{"formula": "vanadium on Mo's site in free-standing monolayer MoS2 (2H) under 2% biaxial compression", "xc": "HSE", "remark": "such values missed their lab check", "(1+/0) thermodynamic transition level above the valence band edge [eV]": -0.17, "(1+/0) thermodynamic transition level below the conduction band edge [eV]": 2.67, "ε(+1/0) − E_vac [eV]": -6.46, "(0/1-) thermodynamic transition level above the valence band edge [eV]": 0.70, "(0/1-) thermodynamic transition level below the conduction band edge [eV]": 1.80, "ε(0/-1) − E_vac [eV]": -5.58}
{"formula": "monoclinic HfO2", "sg": "P21/c", "case": "As on Hf's site, net spin 0 μB at charge -3 and 1 μB at charge -4", "xc": "HSE", "remark": "one charge is never the lowest (negative U); the same atoms are lower as another defect; it has rearranged away from the named sites", "(3-/4-) thermodynamic transition level above the valence band edge [eV]": 5.64, "(3-/4-) thermodynamic transition level below the conduction band edge [eV]": 0.08}
{"formula": "4H-silicon carbide", "case": "C_{i} defect, overall spin moment 2 μB when the defect charge is 0, 1 μB when it is -1, metastable arrangement when it is -1", "xc": "HISS", "remark": "the spin is unsure; this method missed its lab check", "(0/1-) thermodynamic transition level above the valence band edge [eV]": 3.23, "(0/1-) thermodynamic transition level below the conduction band edge [eV]": 0.45}
{"formula": "a vacancy of W in free-standing monolayer 2H-WS2", "xc": "rev-vdW-DF2", "remark": "such values missed their lab check", "(1+/0) thermodynamic transition level above the valence band edge [eV]": -0.21, "(1+/0) thermodynamic transition level below the conduction band edge [eV]": 2.07, "ε(+1/0) − E_vac [eV]": -6.14, "(0/1-) thermodynamic transition level above the valence band edge [eV]": 1.08, "(0/1-) thermodynamic transition level below the conduction band edge [eV]": 0.78, "ε(0/-1) − E_vac [eV]": -4.85}